Computed values

YBi2SbS6 (Cm); PBE+D3(BJ); calculated energy band gap 0.98 eV
rhombohedral CGeSi2(11-20) slab (R3m, rhombohedral), t_film = 5.1 Å; GGA-PBEsol; calculated energy band gap 0.00 eV
trigonal magnesium cadmium sulfide MgCdS2(11-20) slab (P3m1, trigonal), t_film = 4.1 Å; HSE06@PBE; calculated energy band gap 3.91 eV
monoclinic magnesium zinc oxide Mg2ZnO3(010) slab (C2/m, monoclinic), t_film = 4.5 Å; HSE06@PBE; calculated energy band gap 2.49 eV